Simulation summary

AlH adsorbed on Al/Co-terminated CoAl(110); rev-vdW-DF2; Bader net charge Q_ads 0.84 e; ΔWF on adsorption, 0.91 nm² per adsorbate 0.05 eV; harmonic ν_max of the adsorbate 1862 cm-1
AlHF on the Al/Rh-terminated (110) surface of RhAl; rev-vdW-DF2 (remark: a bond is so stretched that an adsorbate may be little more than its pieces); Bader net charge Q_ads 0.82 e; ΔWF on adsorption, 1.01 nm² per adsorbate 0.36 eV; harmonic ν_max of the adsorbate 1761 cm-1
Ti(N(CH3)2)2 adsorbed on Si-terminated TiSi(210) (axes b < c < a); rev-vdW-DF2; Bader net charge Q_ads 0.11 e; ΔWF on adsorption, 0.97 nm² per adsorbate -1.40 eV; harmonic ν_max of the adsorbate 2999 cm-1
AlCl3I* on γ-TiAl(110) with Al termination; rev-vdW-DF2 (remark: some starts fell apart, so it may be short-lived); Bader net charge Q_ads -0.90 e; ΔWF on adsorption, 1.37 nm² per adsorbate 0.70 eV; harmonic ν_max of the adsorbate 535 cm-1
GeH4/OH:4H-SiC(0001), with each top-layer Si bonded to a single OH, coverage 1.02 × 10¹⁴ cm⁻², molecular state; r²SCAN+rVV10 (remark: an idealized termination); sum of the net atomic Bader charges over the adsorbate 0.02 e; shift in the local vacuum level above the surface upon adsorption 0.01 eV
PH3 adsorbed on bare Cu(111), coverage 1.14 per nm², intact; r²SCAN+rVV10; sum of the net atomic Bader charges over the adsorbate 0.14 e; work function change upon adsorption -0.84 eV
SiMe2(NMe2)2 adsorbed on fluorinated β-Ga2O3(010), with 2.9 terminal F and 8.7 bridging F per nm², coverage 0.73 × 10¹⁴ cm⁻², molecular state; r²SCAN+rVV10 (remark: the surface is metastable, as it has a lower form); sum of the net atomic Bader charges over the adsorbate 0.44 e; shift in the local vacuum level above the surface upon adsorption -1.54 eV
atomic H adsorbed on Si-terminated C54-TiSi2(111) precovered with 8.8 Br per nm², 1.36 nm² surface supercell; rev-vdW-DF2 (remark: the surface itself rearranges; the layer has a lower arrangement that the search missed; the search may have missed a lower arrangement of the layer; may include a further rebuilding of the surface; the layer is metastable); Bader net charge Q_ads -0.62 e; adsorption-induced work function change 0.03 eV; harmonic ν_max of the adsorbate 1436 cm-1
Pt(MeCp)Me3 adsorbed on Mo(110), with half a layer of O in threefold hollows (2×1), coverage 0.89 × 10¹⁴ cm⁻², molecular state; r²SCAN+rVV10; sum of the net atomic Bader charges over the adsorbate 0.14 e; work function change upon adsorption -0.70 eV
MoO adsorbed on Si-terminated Mo5Si3(110); rev-vdW-DF2; Bader net charge Q_ads 0.20 e; ΔWF on adsorption, 1.01 nm² per adsorbate 0.60 eV; harmonic ν_max of the adsorbate 943 cm-1
Hf(OMe)4 adsorbed on bare W(110), coverage 0.88 per nm², intact; r²SCAN+rVV10; sum of the net atomic Bader charges over the adsorbate -0.48 e; work function change upon adsorption -1.31 eV
CH2F2 adsorbed at the bare (-111) face of monoclinic ZrO2, coverage 0.75 × 10¹⁴ cm⁻², molecular state; r²SCAN+rVV10; sum of the net atomic Bader charges over the adsorbate -0.02 e; shift in the local vacuum level above the surface upon adsorption -0.53 eV